Simulation summary

Calculations on H_{i} in TaN (P-62m, hexagonal) (most stable position, H coordination: 4 Ta + 6 N) with r²SCAN yield a nearest H–Ta separation of 1.94 Å, a nearest H–N separation of 2.31 Å and a distance from H to the nearest ideal Ta lattice site of 1.90 Å.